Computed values

Crystal; Symmetry; Case; Functional; Result
GaInTe; P3m1; -; LDA; "density of states within about 0.2 eV of the Fermi level 0.324 states/eV per atom; mean Fermi velocity 7.877 10⁵ m/s"
Al3As5BGa; R3m; (0001)-plane biaxial strain: -0.75%; HSE06; lowest optical phonon at the zone centre (negative if imaginary) 51.92 cm⁻¹